DFT results

| Crystal | Space group | System | Method | N(E) within ~0.2 eV of E$_F$ [states/eV per atom] |
|---|---|---|---|---|
| (010)-oriented Ni$_7$Al$_3$ surface | C2/m | 5.4 Å slab | r2SCAN | 0.867 |